Computed values

When bunsenite (NiO) is calculated with r2SCAN+D3 (remark: D3 may have made this false), the formation energy per atom is -1.18 eV atom⁻¹. In the lab, NiO (Fm-3m) shows a formation enthalpy of -1.27 eV/atom (NaCl type, 298 K).
We ran PBE0 on BaEr2ZnO5 [Pnma] (remark: 4f levels left out) and found that its computed band gap is 5.45 eV.